r2SCAN predicts that M-type GdTaO4 (space group C2/c) (at 600 K) has a size of cubic forces relative to harmonic forces in per cent for classical thermal motion of 20, a percentage share of four-phonon interactions in the scattering of heat-conducting phonons of 11 and a percentage contribution of tunneling to thermal conductivity of 19.

r2SCAN+U predicts that tetragonal SnFeSbO6 (space group P4_2nm) (at 600 K) has a size of cubic forces relative to harmonic forces in per cent for classical thermal motion of 18, a percentage share of four-phonon interactions in the scattering of heat-conducting phonons of 6 and a percentage contribution of tunneling to thermal conductivity of 6.

r2SCAN predicts that monoclinic In3ScS6 (space group P2_1/m) (at 300 K) has a size of cubic forces relative to harmonic forces in per cent for classical thermal motion of 19, a percentage share of four-phonon interactions in the scattering of heat-conducting phonons of 9 and a percentage contribution of tunneling to thermal conductivity of 27.

r2SCAN gives LaZr2F11 (space group Ibam) (at 300 K) a size of cubic forces relative to harmonic forces in per cent for classical thermal motion of 17, a percentage share of four-phonon interactions in the scattering of heat-conducting phonons of 29 and a percentage contribution of tunneling to thermal conductivity of 53.

r2SCAN gives tetragonal Zn5SeS4 (space group I-4m2) (at 300 K) a size of cubic forces relative to harmonic forces in per cent for classical thermal motion of 20, a percentage share of four-phonon interactions in the scattering of heat-conducting phonons of 15 and a percentage contribution of tunneling to thermal conductivity of 1.

r2SCAN+rVV10 predicts that monoclinic In2BaAs2 (space group P2/m) (at 300 K) has a size of cubic forces relative to harmonic forces in per cent for classical thermal motion of 20, a percentage share of four-phonon interactions in the scattering of heat-conducting phonons of 7 and a percentage contribution of tunneling to thermal conductivity of 5.

r2SCAN+U+rVV10 gives Rb3W2Cl9 (space group P63/mmc) (at 300 K) a size of cubic forces relative to harmonic forces in per cent for classical thermal motion of 21, a percentage share of four-phonon interactions in the scattering of heat-conducting phonons of 21 and a percentage contribution of tunneling to thermal conductivity of 32.

r2SCAN+rVV10 predicts that monoclinic TaFe2Te3 (space group P2_1/m) (at 600 K) has a size of cubic forces relative to harmonic forces in per cent for classical thermal motion of 27, a percentage share of four-phonon interactions in the scattering of heat-conducting phonons of 9 and a percentage contribution of tunneling to thermal conductivity of 8.

r2SCAN+rVV10 predicts that orthorhombic InScS3 (space group Cmc2_1) (at 600 K) has a size of cubic forces relative to harmonic forces in per cent for classical thermal motion of 28, a percentage share of four-phonon interactions in the scattering of heat-conducting phonons of 19 and a percentage contribution of tunneling to thermal conductivity of 8.

r2SCAN gives tetragonal BeGeP2 (space group I-42d) (at 600 K) a size of cubic forces relative to harmonic forces in per cent for classical thermal motion of 20, a percentage share of four-phonon interactions in the scattering of heat-conducting phonons of 13 and a percentage contribution of tunneling to thermal conductivity of 1.

r2SCAN gives tetragonal ZnGdAsO (space group P4/nmm) (at 600 K) a size of cubic forces relative to harmonic forces in per cent for classical thermal motion of 25, a percentage share of four-phonon interactions in the scattering of heat-conducting phonons of 14 and a percentage contribution of tunneling to thermal conductivity of 6.

r2SCAN+U predicts that tetragonal CrGeSbO6 (space group P4_2nm) (at 600 K) has a size of cubic forces relative to harmonic forces in per cent for classical thermal motion of 17, a percentage share of four-phonon interactions in the scattering of heat-conducting phonons of 5 and a percentage contribution of tunneling to thermal conductivity of 4.